Task: estimate the DD-r²SCAN result for the Al–vacancy pair in cubic diamond (carbon) (overall spin moment 1 μB when the defect charge is -2, 0 μB when it is -3) (remark: an unsure charge correction; such values missed their lab check).
Answer: emission linewidth at 0 K for electron capture by the -2 charge state 0.18 eV and full width at half maximum of the emission band at 0 K for hole capture at charge -3 0.18 eV

Q: What does r²SCAN give for orthorhombic antipolar ZrO₂ (space group No. 61, Pbca) containing praseodymium on 18.8% of its cation sites and charge-balancing oxygen vacancies on 4.69% of its O sites (zero stress, one Zr₂₆Pr₆O₆₁ special quasirandom structure (SQS)) (remark: not checked against measurements)?
A: The minimum pseudocubic lattice parameter is 5.178 Å, the middle pseudocubic lattice parameter is 5.203 Å and the largest pseudocubic lattice parameter is 5.297 Å.

Q: What does optB88-vdW//rev-vdW-DF2 give for the reaction cyclo[CH(SiCl)CHCHCHCH]* → (Cp)* + SiCl* on Si/Ti-terminated Ti5Si3(0001) (remark: the same calculation in rev-vdW-DF2 missed its lab check; the program warned about an electronic state; only an estimate, as no saddle converged; the top lies below the separated reactants or products)?
A: The activation energy from the adsorbed reactant is -0.05 eV.

Task: estimate the RPBE result for H diffusion along the [11̄00] symmetric tilt boundary with a (112̄1) boundary plane in hcp Ti (remark: the same calculation in r2SCAN missed its lab check).
Answer: energy of substitutional H relative to the lowest-energy H configuration there 0.76 eV and energy difference between interstitial H and the most stable state of H there 0.00 eV